According to revPBE0, SrCa5SeTe5 (Cm) (remark: doubtful: it includes the strain energy of another functional's geometry) has an energy of mixing ΔE_mix (reference states: Sr6SeTe5 and Ca6SeTe5, both in space group C2/m) of 4.909 meV atom⁻¹.